Compound  Symmetry  Functional  Result
Ta3YO9  Pnma, #62  r2SCAN  density 8.510 g/cm³; mean distance to the nearest neighbour 1.990 Å; lattice constant a 6.412 Å; lattice constant b 7.572 Å; lattice constant c 12.47 Å; mean distance from the Y site to its 9 nearest neighbours 2.436 Å
Co2ZrLaGe2  P-3m1, #164  MACE-MPA-0 (machine-learned potential)  formation energy -0.7 eV/atom